HCOOH* dissociating to HCO* + OH* on Ir(111) carrying 1.9 preadsorbed (EtCp) per square nanometre, surface cell area 1.61 nm² by harmonic transition-state theory on rev-vdW-DF2 (remark: this method missed its lab check on clean surfaces' barriers; any barrier to entering the layer is left out) → log10 of the unblocked reaction probability per gas-surface encounter at 300 °C (no blocking by the layer) -2.4
elementary step (CH₃)₃CNH₂* ⟶ CH₃C(CH₂)(CH₃)NH₂* + H* on a Rh(111) surface precovered with hexafluoroacetylacetonate at 1.3 nm⁻², 1.57 nm² cell, hfac: hexafluoroacetylacetonate by harmonic transition-state theory on optB88-vdW//rev-vdW-DF2 (remark: the same calculation in rev-vdW-DF2 missed its lab check on clean surfaces' barriers; any barrier to entering the layer is left out; may be too fast, as any rise to the separated fragments isn't counted) → log10 of the unblocked reaction probability per gas-surface encounter at 300 °C (no blocking by the layer) 0.0
reaction HCOOH* → CHOH* + O* on Ru(101̄5) precovered with 1.2 DMPD per nm², 1.69 nm² cell, dmpd: 2,4-dimethylpentadienyl by harmonic transition-state theory on RPBE//rev-vdW-DF2 (remark: any barrier to entering the layer is left out) → log10 of the unblocked reaction probability per gas-surface encounter at 300 °C (no blocking by the layer) -7.4
Mo(CH₂CHCH₂)₄* → Mo(CH₂CHCH₂)₃* + CH₂CHCH₂* on Mo(110) with 2.9 CH₂CHCH₂/nm² preadsorbed, surface cell area 1.75 nm² by harmonic transition-state theory on optB88-vdW//rev-vdW-DF2 (remark: the same calculation in rev-vdW-DF2 missed its lab check on clean surfaces' barriers; the layer rearranges into a higher form than its reference, and a lower one may exist; the search may have missed a lower arrangement of the layer; any barrier to entering the layer is left out; no saddle, and the path may rise further; may be too fast, as any rise to the separated fragments isn't counted) → log10 of the unblocked reaction probability per gas-surface encounter at 300 °C (no blocking by the layer) 0.0
dissociation of adsorbed W(CH₃)₆ into adsorbed W(CH₂)(CH₃)₅ and H on Cl-covered, Si-terminated tetragonal WSi₂(112) (6.4 Cl nm⁻²), surface cell area 1.24 nm² by harmonic transition-state theory on optB88-vdW//rev-vdW-DF2 (remark: the same calculation in rev-vdW-DF2 missed its lab check on clean surfaces' barriers; the layer has a lower arrangement that the search missed; the surface itself rearranges; the layer rearranges into a higher form than its reference, and a lower one may exist; may include a further rebuilding of the surface; only an estimate, as no saddle converged; may be too fast, as any rise to the separated fragments isn't counted) → log10 of the unblocked reaction probability per gas-surface encounter at 300 °C (no blocking by the layer) -8.8
the reaction CH3CCH* → CH3CC* + H* on Al/Ni-terminated NiAl(110) precovered with 5.3 Al(CH3) per nm², 0.94 nm² cell by harmonic transition-state theory on RPBE//rev-vdW-DF2 (remark: the layer rearranges into a higher form than its reference, and a lower one may exist; any barrier to entering the layer is left out) → log10 of the unblocked reaction probability per gas-surface encounter at 300 °C (no blocking by the layer) -12.8
Si₃H₈(a) → SiH₃SiHSiH₃(a) + H(a) on Si-terminated NbSi₂(101̄2) predosed to a coverage of 9.1 Cl atoms/nm², surface cell area 1.53 nm² by harmonic transition-state theory on optB88-vdW//rev-vdW-DF2 (remark: the same calculation in rev-vdW-DF2 missed its lab check on clean surfaces' barriers; the layer has a lower arrangement that the search missed; the barrier may be too high, as the path starts above the reactants' lowest state; the surface itself rearranges; the layer rearranges into a higher form than its reference, and a lower one may exist; the search may have missed a lower arrangement of the layer; may include a further rebuilding of the surface) → log10 of the unblocked reaction probability per gas-surface encounter at 300 °C (no blocking by the layer) -20.3